Calculations on C (R-3m) (-2.4% biaxial strain in the (0001) plane) with LDA yield an energy relative to the unstrained cell of 44.37 meV/atom and a mean in-plane stress, positive in tension of -34.56 GPa.
With GGA-PBEsol, we obtain for cubic ordered Mg0.75Zn0.25O (Pm-3m) (-3% biaxial strain in the (001) plane, other dimensions held) an energy relative to the unstrained cell of 24.57 meV/atom and a mean in-plane stress, positive in tension of -14.26 GPa.
Calculations on tetragonal Zr2Ni (I4/mcm) (+2.4% uniaxial strain along [100]) with EAM (force field) yield an energy relative to the unstrained cell of 1.232 meV/atom and a uniaxial stress, positive in tension of 0.963 GPa.
With GGA-PBEsol, we obtain for Ba2CuO2Cl (R-3m) (+1.5% uniaxial strain along [0001]) an energy relative to the unstrained cell of 0.704 meV/atom and a uniaxial stress, positive in tension of 0.708 GPa.
With PW91, we obtain for InAlO3 (R3m) (+1.2% biaxial strain in the (0001) plane) an energy relative to the unstrained cell of 3.193 meV/atom and a mean in-plane stress, positive in tension of 3.641 GPa.
With MACE-MPA-0+D3(BJ) (machine-learned potential), we obtain for Zn2STe (R3m) (+0.75% biaxial strain in the (0001) plane) an energy relative to the unstrained cell of 0.910 meV/atom and a mean in-plane stress, positive in tension of 0.811 GPa.
Calculations on tetragonal ordered Ge0.25Si0.75 (P-4m2) (-1.6% biaxial strain in the (001) plane) with GFN1-xTB (tight binding) yield an energy relative to the unstrained cell of 4.656 meV/atom and a mean in-plane stress, positive in tension of -2.108 GPa.
Calculations on ScInN2 (P4/mmm) (-2% biaxial strain in the (001) plane) with PET-OMat-S (machine-learned potential) yield an energy relative to the unstrained cell of 10.67 meV/atom and a mean in-plane stress, positive in tension of -7.322 GPa.